Q: What does DFT (r2SCAN) give for AlCu₂V (Fm-3m)?
A: The magnetic moment per atom is 0.43 μ_B/atom.

Q: What does TPSS give for In₃Ga₃As₂Bi₄ (Pmm2)?
A: The N(E) within ~0.4 eV of E_F is 0.127 states/eV per atom.

Q: What does PET-OMat-S (machine-learned potential) give for TiSrN₂ (P4/nmm) (remark: without LO-TO splitting)?
A: The highest Γ-point phonon frequency is 800 cm^-1.

Q: What does hybrid DFT (HSE06) give for ordered GaAs₀.₈Sb₀.₂ (R3m) (under 6 GPa)?
A: The calculated minimum vertical band gap is 0.843 eV.

Task: estimate the DFT-PBEsol result for ZnAu₂CdBa (F222) (remark: doubtful: it relaxed to a cell whose proportions differ from the given one's by over 8%).
Answer: bulk modulus B 64 GPa

Q: What does evGW@r2SCAN give for magnesium hexafluorogermanate (Fm-3m) (at the lattice parameters of MgTiF₆)?
A: The calculated bandgap is 12.14 eV.

Q: What does DFT-PBEsol give for Pb₂Au₂LiNaTe₄ (P2)?
A: The harmonic average of the effective mass of holes over crystal directions is 0.495 m₀, the G_Hill is 9.35 GPa, the Young's modulus (Voigt–Reuss–Hill average) is 25.14 GPa, the highest Γ-point phonon frequency of the simulation cell is 270.6 cm^-1, the mixing energy relative to NaAuPbTe₂ and LiAuPbTe₂ in the P2/c structure is -4.309 meV per atom and the Voigt-Reuss-Hill Poisson ratio ν_VRH is 0.345.

Task: estimate the DFT (r2SCAN) result for strontium scandate (Fd-3m).
Answer: highest Γ-point phonon frequency of the simulation cell 639.5 cm^-1